| Crystal | Symmetry | Case | Method | Remark | Result |
|---|---|---|---|---|---|
| initially bare (100)-oriented MgO after a surface uptake of 2.8 × 10¹⁴ HCl/cm² | - | 1.41 nm² supercell | HSE06//r²SCAN+rVV10 | a rebuilt layer, which a real surface needn't reach | vacuum-referenced VBM of the slab's upper half -7.85 eV; lowest unoccupied state in the upper half of the slab, referenced to the vacuum level -2.06 eV |
| Ne + Tc system (two neutral atoms in free space) | - | lowest-energy state found, ratio of the interatomic potential to the unscreened nuclear repulsion | scalar-relativistic r²SCAN | not checked against measurements | screening function at r = 0.2 Å 0.263; screening function at r = 0.25 Å 0.204; screening function at r = 0.3 Å 0.159; screening function at r = 0.35 Å 0.127; screening function at r = 0.4 Å 0.103; screening function at r = 0.45 Å 0.0851 |
| amorphous InGaZnO4 (cooled at 270 K/ps) | - | O atom (bonded to 2 Ga and 2 Zn; 3.56 Å from the defect) at interstitial H (charge +1; as a hydroxyl; nearest metals Ga at 2.4 Å, Zn at 2.5 Å, Zn at 2.6 Å, In at 2.9 Å and Zn at 2.9 Å) | DFT (r2SCAN) | not checked against measurements; a learned potential made the glass; includes a lasting rearrangement of the glass; without the cell's charged background, about 0.2 eV higher per unit of positive charge; with the core hole its sign may differ | O 1s BE shift (initial state only) vs. mean O BE of the defect-free film 0.45 eV; initial-state O 1s core-level shift (CLS) from the same atom's binding energy in the pristine structure 0.21 eV |
| heavily silicon-doped GaAs (F-43m, 1.4×10²¹ dopant atoms/cm³ on 6.25% of the gallium sites) | - | without spin-orbit coupling, periodic arrangement of neutral dopant atoms, undoped bulk r2SCAN cell dimensions | HSE06 on r²SCAN geometries | not checked against measurements | doping-induced valence band edge shift (aligned at the host cores) -0.095 eV; spectral weight PKm(k) of the valence band edge state 98 %; Si character at the top of the valence band 0.8 %; CBM energy of the doped crystal relative to the pristine CBM, after alignment at the host cores -0.180 eV; Bloch character retained by the conduction band edge 96 %; Si character at the bottom of the conduction band 4.6 % |
| reaction Mo(N(CH3)2)4* → Mo(N(CH3)2)3* + N(CH3)2* on Si-terminated tetragonal MoSi2(112) | - | - | RPBE//rev-vdW-DF2 | this method puts whole depositions too far uphill | reaction energy with each species adsorbed separately -3.31 eV |
| Mo(110), with half a layer of O in threefold hollows (2×1) | - | surface Mo atom (bonded to O and 10 Mo, and to O and C of the adsorbate; 1.2 Å below the adsorbate-free surface's top heavy atom; one of 2 alike) beside intact adsorbed RuCpEt(CO)2, coverage 0.89 per nm² | RPBE ΔSCF on r²SCAN+rVV10 geometries | its lab check passed, but had no case like this | Mo 3d5/2 binding energy (referenced to the Fermi level, calibrated to one measured line) 228.14 eV; molybdenum 3d5/2 core-electron binding energy shift (ΔCEBE) from the same level in the substrate 0.24 eV |
| gaseous WOF2 | - | - | ωB97M(2)//PBE0-D3(BJ) | - | energy of the triplet relative to the singlet 30.5 kJ/mol |
| interstitial N at the Σ5 (310)[001] symmetric tilt grain boundary in L12 Al3Sc | - | solute concentration at the boundary of 1 atom/1.06 nm² | RPBE | not checked against measurements | Δ(2γ_int) per solute atom in the Rice-Wang model, solute in the as-cleaved position (negative = embrittling) 0.08 eV |
| bare Ru(0001) vs. methylated a-SiO2 as a SiOCH model (2.8 nm⁻² Si-CH3, 1.4 nm⁻² OH) | - | initial uptake of RuO4 after the inhibitor iodoethane (100 Pa; a layer with a one-molecule gap in each cell wherever it stays), at 10 Pa precursor | transition-state theory on rev-vdW-DF2//r²SCAN+rVV10 (no better than guessing on published processes) | this method missed its lab check on sticking probabilities; first steps on ideal surfaces, not a film's selectivity; one patch of a glass that a learned potential made; the slab may have a lower form; this approach missed its lab check on selectivity; uptake on Ru(0001) may be too high; uptake on SiOCH may be too low | log10 of the uptake rate ratio of Ru(0001) to SiOCH at 150 °C 13.8; log10 of the uptake rate ratio of Ru(0001) to SiOCH at 250 °C 11.9; log10 of the uptake rate ratio of Ru(0001) to SiOCH at 350 °C 10.6 |
| Pd + Ag system (two neutral atoms in free space) | - | head-on approach along the lowest potential curve found, at the stated c.m. energy | scalar-relativistic r²SCAN | not checked against measurements | closest-approach distance at 1000 eV 0.701 angstrom; closest-approach distance at 3000 eV 0.505 angstrom |
| Mo(CO)5⁺ formation from gaseous MoCl(CO)5⁺ by neutral loss of Cl | - | - | ωB97M-V//ωB97X-D3(BJ) | not checked against measurements; far from the other functionals | dissociation energy at 0 K 3.02 eV |
| cubic CaF2 | Fm-3m, #225 | Al interstitial | hybrid DFT (HSE06) | this charge state isn't settled | Al–F nearest-neighbour bond length for charge +3 1.79 angstrom; Al–F nearest-neighbour bond length for charge +1 1.94 angstrom; Al–F nearest-neighbour bond length for charge -1 1.99 angstrom; Al–Ca nearest-neighbour bond length for charge -4 2.55 angstrom |